{"compound": "α-cristobalite SiO2(101) with 4.9 single silanols per nm²", "system": "band of the O-H stretch of hydrogen-bonded OH bonded to Hf and Si (one mode per cell) at the reacting site before the step O-HfBr3* + H → O-HfBr2* + HBr (earlier: HfBr4 binds at O-H and loses Br as HBr), 1.6 nm² cell", "method": "PBEsol", "mean length of the stretching bonds [Å]": 0.999}
{"compound": "pristine Ir(111)", "system": "band of the antisymmetric C-H stretch of CH3 bonded to Al (2 modes per cell) at the reacting site before the step Cl* + AlMe2* → AlMe2Cl (earlier: AlMe2Cl monomer dissociates at its bond to Cl), supercell cross-section 1.0 nm²", "method": "r2SCAN+rVV10", "mean length of the stretching bonds [Å]": 1.094, "Cartesian force constant between the bond's two atoms (along the bond) [eV/Å²]": 30.1}
{"compound": "β-Si3N4(0001) with 6.0 NH2 and 6.0 NH per nm²", "system": "band of the C-C stretch of CH3 bonded to C (the 3rd highest in wavenumber of 3 such; 2 modes per cell) at the reacting site after the step N-H* + Mo(NtBu)2(NMe2)2 → N-Mo(NtBu)2(NMe2)* + HNMe2, 1.5 nm² cell", "method": "r2SCAN+rVV10", "remark": "the product may have lower forms", "mean length of the stretching bonds [Å]": 1.533, "Cartesian force constant between the bond's two atoms (along the bond) [eV/Å²]": 15.9, "share of the named motion in the band [%]": 74}
{"compound": "pristine Ru(0001)", "system": "band of the antisymmetric Ru-C stretch of CH2 bonded to three Ru (mixed with the twist of CH2 bonded to three Ru; the higher in wavenumber of 2 such; one mode per cell) at the reacting site after the step Me* → CH2* + H* (earlier: Me is adsorbed alone), supercell cross-section 1.0 nm²", "method": "rev-vdW-DF2", "remark": "the product may have lower forms", "mean length of the stretching bonds [Å]": 2.074}
{"compound": "hydroxylated monoclinic ZrO2(001), with 7.5 bridging OH per nm²", "system": "band of the O-H stretch of OH bonded to two Zr (4 modes per cell), 1.1 nm² cell", "method": "HSE06-D3(BJ)", "mean length of the stretching bonds [Å]": 0.957}
{"compound": "Si(001)-(2×1) slab with the remaining surface sites passivated by hydrogen", "system": "band of the symmetric Ge-H stretch of GeH2 bonded to two Ge (one mode per cell) at the reacting site after the step Ge2H6(g) → Ge2H5* + H* (at the two atoms of one dimer (bare Ge and bare Ge)), supercell cross-section 2.4 nm²", "method": "r2SCAN+rVV10", "remark": "the product may have lower forms", "mean length of the stretching bonds [Å]": 1.533, "Cartesian force constant between the bond's two atoms (along the bond) [eV/Å²]": 15.6}
{"compound": "zincblende ZnS(110) surface with one H2S adsorbed per surface Zn atom and 1/3 of the molecules dissociated to SH + H", "system": "band of the S-H stretch of weakly hydrogen-bonded SH bonded to three Zn (one mode per cell) at the reacting site after the step S-H* + HfCl4 → S-HfCl3* + HCl, supercell cross-section 1.2 nm²", "method": "r2SCAN+rVV10", "remark": "the product may have lower forms", "mean length of the stretching bonds [Å]": 1.365, "Cartesian force constant between the bond's two atoms (along the bond) [eV/Å²]": 20.2, "hydrogen-bond length from H to S [Å]": 2.31}
{"compound": "hydrogen-terminated diamond (111) surface with one H on each surface C", "system": "band of the antisymmetric Hf-N stretch of N bonded to two C and Hf (mixed with the torsion of CH3 bonded to N; skeletal bend at N bonded to two C and Hf; 2 modes per cell) at the reacting site after the step C-H* + Hf(NMe2)4 → C-Hf(NMe2)3* + HNMe2, supercell cross-section 0.9 nm²", "method": "r2SCAN+rVV10", "remark": "the product may have lower forms", "mean length of the stretching bonds [Å]": 2.036, "Cartesian force constant between the bond's two atoms (along the bond) [eV/Å²]": 17.7}